DFT results

AgSbS2(100) surface (P2/c), 9.8 Å thin film
functional: r2SCAN meta-GGA
electron affinity χ: 4.2 eV

LiO2(001) surface (Pbca), 3.7 Å thin film
functional: SCAN
electron affinity χ: 5.6 eV

Zn2CdS2Se(11-20) surface (R3m), 7.9 Å thin film
functional: DFT (PBEsol)
electron affinity χ: 3.9 eV

BaSiF6(110) surface (Fm-3m), 6.0 Å thin film
functional: rev-vdW-DF2
electron affinity χ: 2.9 eV

ordered Cs0.5Rb0.5YSe2(11-20) surface (P-6m2), 6.3 Å thin film
functional: HSE06 hybrid DFT
electron affinity χ: 2.0 eV

TlSmSe2(11-20) surface (R-3m), 4.2 Å thin film
functional: r2SCAN meta-GGA
electron affinity χ: 5.0 eV

In3P2As (Pmn21), (100) surface, 8.4 Å film
functional: r2SCAN+D4+SOC
electron affinity χ: 3.9 eV

ordered Ba0.8Ca0.2F2(100) surface (I4/m), 9.5 Å thin film
functional: HISS+SOC
electron affinity χ: 1.0 eV

WSTe (Imm2), atomically thin sheet, 2 monolayers
functional: TASK
electron affinity χ: 3.4 eV

CaMgGe (Pnma), (100) surface, 14.8 Å film
functional: r2SCAN+rVV10
electron affinity χ: 1.8 eV

CdCN2(10-10) surface (R-3m), 5.1 Å thin film
functional: HISS
electron affinity χ: 4.6 eV

SnSrO3(11-20) surface (R-3c), 5.8 Å thin film
functional: r2SCAN meta-GGA
electron affinity χ: 3.4 eV

ZrCu2S3(001) surface (C2/m), 6.4 Å thin film
functional: r2SCAN+rVV10
electron affinity χ: 4.0 eV

SrSnS2 (Pmn21), (100) surface, 10.4 Å film
functional: HSE06 hybrid DFT
electron affinity χ: 3.0 eV

HgCsBrI2(110) surface (P2_1/m), 10.2 Å thin film
functional: DFT (PBEsol)
electron affinity χ: 3.9 eV

CaSn2S5 (Pmmn), sheet, 2 layers
functional: HSE06+D3(BJ)
electron affinity χ: 4.7 eV

Mg2HgZnTe4 (P3m1), (11-20) surface, 6.7 Å film
functional: AM05
electron affinity χ: 3.2 eV

NbRb2O3F(100) surface (I4mm), 4.0 Å thin film
functional: r2SCAN meta-GGA
electron affinity χ: 0.6 eV

Cs2PoCl2Br4 (I4/mmm), (101) surface, 6.3 Å film
functional: HISS+SOC
electron affinity χ: 4.2 eV

GaO(100) surface (Immm), 9.8 Å thin film
functional: r2SCAN meta-GGA
electron affinity χ: 3.6 eV

ordered CaCuAs0.5Sb0.5(11-20) surface (P-6m2), 8.6 Å thin film
functional: HSE06 hybrid DFT
electron affinity χ: 3.0 eV

CdAs2(100) surface (P4_12_12), 8.4 Å thin film
functional: mTASK
electron affinity χ: 3.8 eV

Al2O3(010) surface (P2_1/c), 18.0 Å thin film
functional: HSE12s
electron affinity χ: 3.5 eV
experimental value: Al2O3 (phase not stated): electron affinity = 1.92 eV

CuSe2Cl (P2_1/c), atomically thin sheet, 3 monolayers
functional: HISS+SOC
electron affinity χ: 4.9 eV

InAl3BAs5 (R3m), (11-20) surface, 5.9 Å film
functional: r2SCAN meta-GGA
electron affinity χ: 4.5 eV

Hf2VS3Se3 (Cm), sheet, 2 layers
functional: HSE06+D3(BJ)
remark: doubtful
electron affinity χ: 5.7 eV

PdRb2H4(100) surface (P4_2/mnm), 8.7 Å thin film
functional: BEEF-vdW
electron affinity χ: 2.0 eV

InSnSe3, sheet
functional: HISS
electron affinity χ: 4.6 eV

Al3As2Sb (P63mc), (10-10) surface, 10.7 Å film
functional: DFT (PBEsol)
electron affinity χ: 4.0 eV

CoI3 (C2/m), atomically thin sheet, 1-layer
functional: DFT-LDA
electron affinity χ: 4.8 eV

ScCsGeBr6(11-20) surface (P312), 3.5 Å thin film
functional: r2SCAN meta-GGA
electron affinity χ: 3.6 eV

NiRb2Sb2, film with its surfaces parallel to the (100) planes, about 7 Å thick, orientation given in the ordered crystal's axes, with arsenic in place of the outermost antimony
functional: DFT-LDA
electron affinity χ: 1.5 eV